the gas-phase ion-pair formation e⁻ + RhCp(CO)(py) → RhCp(CO)⁻ + pyridine⁺ + e⁻, py: pyridine by PBE0-D3(BJ)//ωB97X-D3(BJ) (remark: not checked against measurements) => 0 K thermochemical limit for the reaction 8.95 eV
β-ZrF₄(100) slab, top Zr atom (originally bonded to 6 F) carrying 1 OCH3 (the surface has 1 F fewer), simulation cell with a 1.54 nm² cross-section parallel to the surface by r²SCAN+rVV10 => atoms-in-molecules (AIM) Bader charge of Zr 2.80 e, summed ligand Bader charge -0.48 e, outward displacement of the Zr atom 0.01 Å, shortest bond length between the Zr atom and the surface 2.04 Å, N_b(Zr–surface), remaining 5
gaseous V(OiPr)2⁺, cation of: diisopropoxovanadium by ωB97M-V//ωB97X-D3(BJ) => multiplicity of the electronic ground state 3
zincblende Si₀.₅Ge₀.₅, H–vacancy complex (Hᵢ–V_{Si}), an ordered alloy, charge -2, spin 1/2, about Cs symmetry, nucleus: Si with 4 Ge at 2.40 to 2.42 Å, 6.3 Å from the atom with the most spin, mean of 2 alike by PBEsol on HSE06 geometries => spin density integrated over the atom's Voronoi cell 0.015 electrons
amorphous SiO2 of ordinary density, built by bond switching, one CO2 molecule, at one cell's lowest site, centred 3.04 Å from the nearest atom of the undisturbed glass, closest contact C to O 3.04 Å by rev-vdW-DF2 on r²SCAN+rVV10 geometries (remark: not checked against measurements; the glass is a bond-switching model) => insertion energy (from the gas phase, negative when bound) -0.48 eV
the aqueous cleavage of the Si-O bond of Si(NH2)(OH)2-OSiH3 (a cluster model of silicon oxynitride) by HF with H3O⁺, 3 further explicit waters, etchant at 1 mol/L, its parts already together, an alternative to the lowest path found, associative path by ωB97M-V/C-PCM//B3LYP-D4 (remark: this method missed its lab check) => Δ‡G at 25 °C (greatest increase from the reactants or any preceding local minimum) 43.4 kJ/mol
Al(C₂H₅)₃_ads → Al(C₂H₅)₂_ads + C₂H₅_ads on CuAl₂(001) (θ phase, Al termination, 8.2 preadsorbed Cl/nm²), 1.46 nm² of surface per periodic cell by optB88-vdW//rev-vdW-DF2 (remark: the same calculation in rev-vdW-DF2 missed its lab check on clean surfaces' barriers; the surface itself rearranges; it binds differently on the clean surface) => ΔΔE_TS (covered − clean, each vs. gas phase) 0.62 eV
pre-reactive complex for gas-phase ligand exchange between ScCl₃ and Zn(C₂H₅)₂ to form Sc(C₂H₅)Cl₂ and Zn(C₂H₅)Cl, singlet spin state by ωB97X-D3(BJ) => Sc-Cl bond length (bond that breaks during the reaction) 2.34 Å, Mayer bond order of the reaction's scissile Sc–Cl bond 0.90, Zn-C bond length (bond that breaks during the reaction) 2.13 Å, Mayer bond order of the reaction's scissile Zn–C bond 0.54, Sc-C bond distance (bond that forms during the reaction) 2.24 Å, MBO of the Sc–C bond that forms in the reaction 0.56
(110) face of bare tungsten, ordered monolayer of the alkyne C20H38 (R-C≡CH → RCC* + ½ H2, R = octadecyl), molecular coverage 4.04 nm⁻², 2 per periodic cell by BEEF-vdW on rev-vdW-DF2 geometries (remark: not checked against measurements) => grafting energy per molecule from the vapour onto the ungrafted surface (favourable when negative) -4.31 eV, surface work function prior to functionalisation 5.05 eV
hydroxylated hexagonal La₂O₃(0001) surface with 10.0 OH/nm², reaction O-Hf(C5H5)(NMe2)2* + H2O → O-Hf(C5H5)(NMe2)(OH)* + HNMe2 (co-reactant's ligand exchange; following O-H* + HfCp(NMe2)3 → O-Hf(C5H5)(NMe2)2* + HNMe2; the grafted Hf is bonded to one O and one OH of the surface), cell cross-section 1.20 nm² parallel to the surface by r²SCAN+rVV10 (remark: other bonds change too) => Hf-O bond length of the newly formed bond in the product 2.12 Å
dissociative attachment process e + ScCl₂(SH) → Cl⁻ + ScCl(SH) in the gas phase by B2GP-PLYP-D3(BJ)//ωB97X-D3(BJ) (remark: not checked against measurements) => 0 K thermochemical limit for the reaction 1.75 eV
the gas-phase reaction LaCp3(CO) → LaCp3 + CO by PBE0-D3(BJ) => d(La-C) to the leaving ligand in the reactant 2.726 Å, Σ(Wiberg-Mayer bond orders) to the leaving ligand 0.40, relaxed force constant of the breaking bond 42 N/m, net Bader charge on the leaving group in the reactant -0.04 e, electronic dissociation energy to unrelaxed fragments 48 kJ/mol
safflorite (cobalt diarsenide) (Pnnm), r²SCAN geometry, c < a < b setting by r²SCAN => ballistic conductance per unit area across the (001) plane 0.522 ×10¹⁵ S/m², ballistic conductance per unit area across the (100) plane 0.211 ×10¹⁵ S/m², ballistic conductance per unit area across the (010) plane 0.222 ×10¹⁵ S/m², ballistic conductance per unit area across the (110) plane 0.213 ×10¹⁵ S/m², ballistic conductance per unit area across the (101) plane 0.453 ×10¹⁵ S/m², ballistic conductance per unit area across the (011) plane 0.461 ×10¹⁵ S/m²
reactant complex (RC) for NbCl₅ + (CH₃)₃CNH₂ → Nb((CH₃)₃CNH)Cl₄ + HCl (protolysis, gas phase), singlet spin state by ωB97X-D3(BJ) => S − ΣS(free reactants) at 298 K, 1 bar -180.1 J/(mol K), net charge of the first reactant fragment from Hirshfeld population analysis -0.20 e
a vacancy of N at the 180° domain wall on (21-30) in wurtzite AlN, an IDB* with a kink every 2½ cells, whose step moves those kinks, charge +3, one defect per 82 Å² of wall by PBEsol on r²SCAN+rVV10 geometries (remark: not checked against measurements) => energy barrier for moving the defect-free domain wall over the same wall area 0.940 eV
bare (0001) face of beta-Si₃N₄, surface N atom (bonded to 3 Si, and to Al of the adsorbate; level with the adsorbate-free surface's top heavy atom) beside intact adsorbed AlMe3, adsorbate coverage of 0.67 per nm² by r²SCAN on r²SCAN+rVV10 geometries (remark: the surface is metastable, as it has a lower form; at best metastable, as a reacted form is lower) => Bader charge on N in the ground state -2.38 e, q_Bader(N) with the core hole (hole charge included) -1.81 e